{"compound": "gas-phase reaction Al(CH3)ClI → AlI + CH3Cl", "method": "PBE0-D3(BJ)", "remark": "the same calculation in ωB97M-V missed its lab check on main-group barriers", "activation enthalpy at 298 K (one step) [kJ/mol]": 408.8, "activation entropy at 298 K and 1 bar (one step) [J/(mol K)]": -2}
{"compound": "gas-phase reaction AsH2Br → AsH + HBr", "method": "r²SCAN-D4//ωB97M-V", "remark": "not checked against measurements; the products need a change of spin", "activation enthalpy at 298 K (one step) [kJ/mol]": 211.9}
{"compound": "gas-phase reaction Al(NEt2)3 → AlH(NEt2)2 + EtN=CHMe", "method": "PBE0-D3(BJ)", "remark": "not checked against measurements; the saddle lies below the separated products", "activation enthalpy at 298 K (one step) [kJ/mol]": 147.6, "activation entropy at 298 K and 1 bar (one step) [J/(mol K)]": -6}
{"compound": "gas-phase reaction SiMe2Cl2 + NH3 → SiMeCl2(NH2) + CH4", "method": "ωB97M(2)//PBE0-D3(BJ)", "remark": "not checked against measurements; the barrier from the reactants' complex may be much higher", "activation enthalpy at 298 K (one step, from separated reactants) [kJ/mol]": 206.8}
{"compound": "gas-phase reaction SiMe3(vinyl) → SiHMe3 + C2H2", "method": "ωB97M(2)//PBE0-D3(BJ)", "remark": "not checked against measurements", "activation enthalpy at 298 K (one step) [kJ/mol]": 372.0}
{"compound": "gas-phase reaction Si(CH3)2(N(CH3)2)2 + Si(OH)(OSiH3)3 → Si(CH3)2(N(CH3)2)(OSi(OSiH3)3) + HN(CH3)2", "system": "second reactant: a molecular model of a lone silanol; surface modeled: silica", "method": "ωB97M-V//ωB97X-D3(BJ)", "remark": "not checked against measurements; part of the path wasn't followed, so the barrier may be higher", "activation enthalpy at 298 K (from separated reactants, singlet path) [kJ/mol]": 14.8}
{"compound": "gas-phase reaction GaI3 + HF → GaFI2 + HI", "method": "PBE0-D3(BJ)", "remark": "not checked against measurements; the saddle lies below the separated products; the barrier from the reactants' complex may be much higher", "activation enthalpy at 298 K (one step, from separated reactants) [kJ/mol]": 33.8, "activation entropy at 298 K and 1 bar (one step, from separated reactants) [J/(mol K)]": -131}
{"compound": "gas-phase reaction RuF5 + H2 → RuHF4 + HF", "method": "r²SCAN-D4//PBE0-D3(BJ)", "remark": "not checked against measurements; oxidative addition wasn't searched", "activation enthalpy at 298 K (one step, from separated reactants) [kJ/mol]": 37.7}
{"compound": "gas-phase reaction Hf(CH3O)(MeCp)2(CH3) + Si(OH)(NH2)3 → Hf(OSi(NH2)3)(CH3O)(MeCp)(CH3) + MeCpH", "system": "second reactant: a molecular model of a silanol on nitride; surface modeled: silicon nitride; MeCpH: 1-methylcyclopentadiene", "method": "r²SCAN-D4//ωB97X-D3(BJ)", "remark": "not checked against measurements", "activation enthalpy at 298 K (from separated reactants, singlet path) [kJ/mol]": 26.4}
{"compound": "gas-phase reaction TeHMe → Te + CH4", "method": "r²SCAN-D4//PBE0-D3(BJ)", "remark": "not checked against measurements; the products need a change of spin", "activation enthalpy at 298 K (one step) [kJ/mol]": 162.0}
{"compound": "the gas-phase reaction La(iPr-fmd)3 + NH3 → La(NH2)(iPr-fmd)2 + HiPr-fmd", "system": "iPr-fmd: N,N'-diisopropylformamidinato", "method": "ωB97M(2)//PBE0-D3(BJ)", "remark": "not checked against measurements; the saddle lies below the separated products; the barrier from the reactants' complex may be much higher", "activation enthalpy at 298 K (one step, from separated reactants) [kJ/mol]": 3.9}
{"compound": "gas-phase reaction AlMe3 + H2O → AlMe2(OH) + CH4", "method": "ωB97M-V//PBE0-D3(BJ)", "remark": "not checked against measurements; the reactants first form a complex; the barrier from the reactants' complex may be much higher", "activation enthalpy at 298 K (one step, from separated reactants) [kJ/mol]": -12.0, "Gibbs energy of activation at 298 K and 1 bar (one step, from separated reactants) [kJ/mol]": 33, "Gibbs energy of activation at 500 K and 1 bar (one step, from separated reactants) [kJ/mol]": 62, "Gibbs energy of activation at 700 K and 1 bar (one step, from separated reactants) [kJ/mol]": 91}
{"compound": "the gas-phase protolysis NbF5 + H2O2 → Nb(OOH)F4 + HF", "method": "r²SCAN-D4//ωB97X-D3(BJ)", "remark": "the same calculation in ωB97M-V missed its lab check on activation energies", "activation enthalpy at 298 K (from separated reactants, singlet path) [kJ/mol]": 6.0}
{"compound": "gas-phase reaction MoCp2 + SiH3OH → MoH(OSiH3)Cp2", "system": "second reactant: a molecular model of a lone silanol, in its smallest model; surface modeled: silica", "method": "r²SCAN-D4//ωB97X-D3(BJ)", "remark": "not checked against measurements", "activation enthalpy at 298 K (from separated reactants, singlet path) [kJ/mol]": 13.8}
{"compound": "gas-phase reaction MoCl5 + cyclo[OSiH2OSiH2OSiH2] → Mo(OSiH2OSiH2OSiH2Cl)Cl4", "system": "second reactant: a molecular model of a siloxane ring of three Si; surface modeled: silica", "method": "ωB97M-V//ωB97X-D3(BJ)", "remark": "not checked against measurements", "activation enthalpy at 298 K (from separated reactants, doublet path) [kJ/mol]": 44.5}
{"compound": "gas-phase reaction GaMe3 + HF → GaMe2F + CH4", "method": "r²SCAN-D4//PBE0-D3(BJ)", "remark": "not checked against measurements; the barrier from the reactants' complex may be much higher", "activation enthalpy at 298 K (one step, from separated reactants) [kJ/mol]": -6.6}
{"compound": "the gas-phase insertion GeCl4 + SiCl2 → GeCl3SiCl3", "method": "PBE0-D3(BJ)//ωB97X-D3(BJ)", "remark": "the same calculation in ωB97M-V missed its lab check on activation energies", "activation enthalpy at 298 K (from separated reactants, singlet path) [kJ/mol]": 15.0}
{"compound": "gas-phase reaction Se(OMe)2 + H2O → Se(OH)(OMe) + MeOH", "method": "PBE0-D3(BJ)", "remark": "not checked against measurements; the barrier from the reactants' complex may be much higher", "activation enthalpy at 298 K (one step, from separated reactants) [kJ/mol]": 105.9, "activation entropy at 298 K and 1 bar (one step, from separated reactants) [J/(mol K)]": -154}
{"compound": "gas-phase reaction Al(CH3CH(CH2)CH3)2(EtCp) → AlH(CH3CH(CH2)CH3)(EtCp) + CH3C(CH2)CH3", "method": "ωB97M-V//PBE0-D3(BJ)", "remark": "this method missed its lab check on main-group barriers", "activation enthalpy at 298 K (one step) [kJ/mol]": 141.9}
{"compound": "the gas-phase reaction SnCl3(NHtBu) → SnCl3(NH2) + Me2C=CH2", "method": "ωB97M(2)//PBE0-D3(BJ)", "remark": "not checked against measurements", "activation enthalpy at 298 K (one step) [kJ/mol]": 272.6}
{"compound": "the gas-phase reaction Ru(tmm)(CO)2 + Si(CH3)(OSiH3)3 → Ru(Si(OSiH3)3)(CH3)(tmm)(CO)2", "system": "second reactant: a molecular model of a methyl; surface modeled: a low-k organosilicate; tmm: trimethylenemethane", "method": "ωB97M-V//ωB97X-D3(BJ)", "remark": "not checked against measurements", "activation enthalpy at 298 K (from separated reactants, singlet path) [kJ/mol]": 23.5}
{"compound": "gas-phase reaction SbH2(OiPr) → SbH3 + Me2CO", "method": "r²SCAN-D4//PBE0-D3(BJ)", "remark": "not checked against measurements", "activation enthalpy at 298 K (one step) [kJ/mol]": 199.8}
{"compound": "the gas-phase protolysis SiH(CH3)3 + HCl → SiHCl(CH3)2 + CH4", "method": "PBE0-D3(BJ)//ωB97X-D3(BJ)", "remark": "the same calculation in ωB97M-V missed its lab check on activation energies", "activation enthalpy at 298 K (from separated reactants, singlet path) [kJ/mol]": 133.0}
{"compound": "gas-phase silylation Nb((CH3)3CN)(N(CH3)2)3 + Si2H6 → Nb((CH3)3CN)(N(CH3)2)2(SiH3) + SiH3N(CH3)2", "method": "ωB97M-V//ωB97X-D3(BJ)", "remark": "not checked against measurements", "activation enthalpy at 298 K (from separated reactants, singlet path) [kJ/mol]": 46.1}